γ-InSe (R3m) with 6.25 at.% of the Se sublattice occupied by Br (1.1×10^21 cm^-3), bulk layered crystal, periodic array of neutral dopants, site beside 3 In (in its layer's upper half, along z), at the undoped r2SCAN+rVV10 lattice, site symmetry 3m, no spin-orbit coupling; HSE06 on r²SCAN+rVV10 geometries (remark: not checked against measurements; another form is close in energy, and other methods may prefer it; unreliable, as the coarse k-mesh may polarize the carriers falsely; its carriers are neither clearly free nor bound); VBM exchange splitting ΔE<sub>ex</sub> (minority − majority) 0.025 eV